Q: What does r²SCAN+rVV10 give for a Cl atom (bonded to Mg of the surface; accepting an H bond from O) of reacted HCl (split into Cl (on Mg) and H (on O)) on bare MgO(100) (coverage 0.71 per nm²) (remark: other products may be lower)?
A: The Cl–Mg bond length to the surface is 2.48 Å, the H···A contact length of the accepted hydrogen bond (D = O) is 1.92 Å and the height relative to the topmost heavy atom of the surface before adsorption is 2.5 Å.